First-principles data

Compound  Symmetry  System  Theory  Remark  net magnetization [μ_B/atom]
Co3Al2B2(100) surface  No. 65  d_slab = 4.4 Å  vdW-DF-C09  -  0.12
CrPdAs(10-10) surface  No. 189  d_slab = 16.8 Å  r2SCAN  -  1.11
CrMoFe  Cmmm  -  PBEsol  -  0.66
MnNi4Ge  -  thin film exposing the (100) face, slab thickness of about 11 Å, surface indexed in the ordered cell  HSE06  -  1.05
BaMnP2Se8  P-3  -  WC  -  0.25
Mn2B  Fddd  (010) surface, 3.5 Å film  LDA  -  1.52
Mn2Fe2Co(010) surface  No. 69  d_slab = 7.9 Å  PBEsol  -  1.82
Hf2FeCo4Ni2  No. 5  -  r2SCAN  -  0.91
MnGaSn(001) surface  No. 139  d_slab = 18.3 Å  LDA  -  0.66
CdI2-type VBr2  -  2D slab, 1 monolayer  HISS  not the ground state  1.00
Co8Ga  No. 139  -  r2SCAN  -  1.56
Ti4CrPd3(110) surface  No. 123  d_slab = 4.1 Å  r2SCAN  -  0.56
KNaPuCl6  No. 8  -  HSE06  -  0.44
γ-LiFeO2(001) surface  -  d_slab = 8.1 Å  PBEsol  -  0.88
Ti4Fe5Al(110) surface  No. 123  d_slab = 6.2 Å  PBEsol  -  0.33
2H-VSe2  P63/mmc  sheet, 2 layers  HLE17  -  0.33
PbFe2SnO6(110) surface  No. 31  d_slab = 8.9 Å  HSE06  not the ground state  0.90
spinel Mg2VO4  -  -  HSE06  -  0.14
Mn2Te3(10-11) surface  No. 193  d_slab = 8.1 Å  HLE17  -  1.54
double perovskite La2MnNiO6(010) surface  No. 14  d_slab = 8.1 Å  HSE06  -  0.50
LiTbSe2  No. 166  -  PBEsol+SOC  -  1.48
KNaRu2O6  C2/c  (001) surface, 3.4 Å film  HSE06  not the ground state; doubtful: a missing or small moment may come from starting with too little spin, or none  0.00
Fe3PtNi4  No. 2  -  r2SCAN  -  1.52
UVC2(100) surface  No. 62  d_slab = 11.0 Å  r2SCAN  -  0.35